First-principles data

Q: What does the study of doping limits (r2SCAN, against HSE06's band edges) give for CdSb2O6 in P321, #150?
A: The p-type doping limit above the valence-band top is 1.74 eV and the n-type doping limit below the conduction-band bottom is -1.47 eV.

Task: estimate the the study of doping limits (r2SCAN, against HSE06's band edges) result for Ca18OsO19 in R-3, #148.
Answer: p-type doping limit above the valence-band top -0.97 eV and n-type doping limit below the conduction-band bottom 3.63 eV

Task: estimate the the study of doping limits (r2SCAN, against HSE06's band edges) result for Sr3GeN3 in R-3.
Answer: p-type doping limit above the valence-band top -0.02 eV and n-type doping limit below the conduction-band bottom -0.41 eV

Q: What does the study of doping limits (r2SCAN, against HSE06's band edges) give for ZnBeSe2 in I-42d, #122?
A: The p-type doping limit above the valence-band top is -0.51 eV and the n-type doping limit below the conduction-band bottom is 0.86 eV.

Task: estimate the the study of doping limits (r2SCAN, against HSE06's band edges) result for Mg4Zn7O11 in Cc, #9.
Answer: p-type doping limit above the valence-band top 0.16 eV and n-type doping limit below the conduction-band bottom -1.34 eV

Q: What does the study of doping limits (r2SCAN, against HSE06's band edges) give for MgCdPtO4 in Imma?
A: The p-type doping limit above the valence-band top is 0.69 eV, the n-type doping limit below the conduction-band bottom is 0.64 eV and the lower doping limit is 0.64 eV.

Task: estimate the the study of doping limits (r2SCAN, against HSE06's band edges) result for CsScSe2 in P6_3/mmc, #194.
Answer: p-type doping limit above the valence-band top -0.27 eV, n-type doping limit below the conduction-band bottom -0.03 eV and higher doping limit -0.03 eV

Task: estimate the the study of doping limits (r2SCAN+rVV10, against HSE06's band edges) result for PbZn31Te32 in P-43m, #215.
Answer: p-type doping limit above the valence-band top -0.67 eV and n-type doping limit below the conduction-band bottom 1.13 eV

Task: estimate the the study of doping limits (r2SCAN, against HSE06's band edges) result for ordered In0.0625Ga0.9375N in I-43m, #217.
Answer: p-type doping limit above the valence-band top -0.32 eV and n-type doping limit below the conduction-band bottom -1.15 eV

Q: What does the study of doping limits (r2SCAN+rVV10, against HSE06's band edges) give for MgSiSe3 in Cmc2_1, #36?
A: The p-type doping limit above the valence-band top is -0.01 eV, the n-type doping limit below the conduction-band bottom is 0.10 eV and the lower doping limit is -0.01 eV.

Task: estimate the the study of doping limits (r2SCAN, against HSE06's band edges) result for Lu2O2Se in P-3m1.
Answer: p-type doping limit above the valence-band top -0.65 eV and n-type doping limit below the conduction-band bottom -0.65 eV

Q: What does the study of doping limits (r2SCAN+rVV10, against HSE06's band edges) give for BeWN2 in P6_3mc, #186?
A: The p-type doping limit above the valence-band top is -0.98 eV and the n-type doping limit below the conduction-band bottom is 0.94 eV.

Q: What does the study of doping limits (r2SCAN, against HSE06's band edges) give for NaGeS2 in P2/m, #10?
A: The p-type doping limit above the valence-band top is 0.63 eV, the n-type doping limit below the conduction-band bottom is -0.08 eV and the lower doping limit is -0.08 eV.

Task: estimate the the study of doping limits (r2SCAN, against HSE06's band edges) result for Sr4Bi6O19 in I23, #197.
Answer: p-type doping limit above the valence-band top 1.42 eV

Task: estimate the the study of doping limits (r2SCAN, against HSE06's band edges) result for CuSi2P3 in Cc, #9.
Answer: p-type doping limit above the valence-band top -0.48 eV and n-type doping limit below the conduction-band bottom -0.36 eV

Q: What does the study of doping limits (r2SCAN+rVV10, against HSE06's band edges) give for Th2Te3Se3 in Pm?
A: The p-type doping limit above the valence-band top is -0.26 eV and the n-type doping limit below the conduction-band bottom is -0.36 eV.

Task: estimate the the study of doping limits (r2SCAN, against HSE06's band edges) result for YIn3O6 in Ia-3.
Answer: p-type doping limit above the valence-band top 1.02 eV and n-type doping limit below the conduction-band bottom -1.42 eV

Q: What does the study of doping limits (r2SCAN+rVV10, against HSE06's band edges) give for Bi2Se2S in Pnma?
A: The p-type doping limit above the valence-band top is 0.23 eV and the n-type doping limit below the conduction-band bottom is 0.01 eV.

Task: estimate the the study of doping limits (r2SCAN+rVV10, against HSE06's band edges) result for Cs2TaVN4 in I-4.
Answer: p-type doping limit above the valence-band top -0.23 eV, n-type doping limit below the conduction-band bottom -0.69 eV and higher doping limit -0.23 eV

Q: What does the study of doping limits (r2SCAN, against HSE06's band edges) give for strontium germanate in Pm-3m, #221?
A: The p-type doping limit above the valence-band top is 0.94 eV and the n-type doping limit below the conduction-band bottom is -1.69 eV.

Task: estimate the the study of doping limits (r2SCAN+rVV10, against HSE06's band edges) result for BiSbTeS2 in Pnma, #62.
Answer: p-type doping limit above the valence-band top 0.39 eV and n-type doping limit below the conduction-band bottom 0.19 eV

Task: estimate the the study of doping limits (r2SCAN+rVV10, against HSE06's band edges) result for Y4O3I4 in Pmm2, #25.
Answer: p-type doping limit above the valence-band top -0.26 eV and n-type doping limit below the conduction-band bottom -0.27 eV

Q: What does the study of doping limits (r2SCAN, against HSE06's band edges) give for ThTiO4 in I41/amd?
A: The p-type doping limit above the valence-band top is 1.25 eV.

Task: estimate the the study of doping limits (r2SCAN, against HSE06's band edges) result for ordered Ga0.5Al0.5N in P-4m2, #115.
Answer: p-type doping limit above the valence-band top 0.08 eV and n-type doping limit below the conduction-band bottom -0.98 eV